{"formula": "rhombohedral ScZnInO4", "sg": "R3m", "case": "point defect O_i^0, 28-atom simulation cell", "xc": "DFT (PBE)", "largest shift of a host atom [Å]": 0.814}